## BeCd2ZnSe4 (beryllium cadmium zinc selenide) in R3m, No. 160
r²SCAN results
volumetric mass density: 5.263 g/cm3
mean NN distance: 2.439 angstrom
unit-cell parameter a: 4.063 angstrom
c lattice constant: 40.73 angstrom
average distance from the Be site to its 4 nearest neighbors: 2.375 angstrom

## InAl2PAs2 in Immm, No. 71
r²SCAN results
volumetric mass density: 5.086 g/cm3
mean NN distance: 2.609 angstrom
unit-cell parameter a: 3.703 angstrom
b lattice parameter: 5.327 angstrom
c lattice constant: 11.57 angstrom
average distance from the In site to its 6 nearest neighbors: 2.767 angstrom

## BSiGeP in Cc, No. 9
HSE06 results
volumetric mass density: 3.718 g/cm3
mean NN distance: 2.100 angstrom
unit-cell parameter a: 7.132 angstrom
b lattice parameter: 7.131 angstrom
c lattice constant: 6.139 angstrom
conventional-cell β: 125.4 deg

## PbHg2S3 (lead mercury sulfide) in Cc, No. 9
r²SCAN results
volumetric mass density: 7.091 g/cm3
mean NN distance: 2.591 angstrom
unit-cell parameter a: 6.878 angstrom
b lattice parameter: 14.55 angstrom
c lattice constant: 6.855 angstrom
conventional-cell β: 105.9 deg

## Ta-Nb-Au compound TaNb3Au in Cm, No. 8
r²SCAN results
volumetric mass density: 12.18 g/cm3
mean NN distance: 2.830 angstrom
unit-cell parameter a: 10.15 angstrom
b lattice parameter: 3.473 angstrom
c lattice constant: 7.156 angstrom
conventional-cell β: 134.8 deg

## Ir4As4Se3S in R3
HSE06 results
volumetric mass density: 10.79 g/cm3
mean NN distance: 2.408 angstrom
unit-cell parameter a: 8.324 angstrom
c lattice constant: 10.29 angstrom
average distance from the As site to its 4 nearest neighbors: 2.435 angstrom

## La-Au-Zn compound La2Au3Zn in Pmm2, No. 25
r²SCAN results
volumetric mass density: 10.82 g/cm3
mean NN distance: 2.841 angstrom
unit-cell parameter a: 3.795 angstrom
b lattice parameter: 4.647 angstrom
c lattice constant: 8.124 angstrom
average distance from the Zn site to its 3 nearest neighbors: 2.598 angstrom

## Sc2VPO8 in I-4m2, No. 119
r²SCAN results
volumetric mass density: 3.710 g/cm3
mean NN distance: 1.711 angstrom
unit-cell parameter a: 6.710 angstrom
c lattice constant: 5.960 angstrom
mean separation ⟨d⟩ between vanadium and its 4 closest neighbors: 1.700 angstrom
mean separation ⟨d⟩ between phosphorus and its 4 closest neighbors: 1.541 angstrom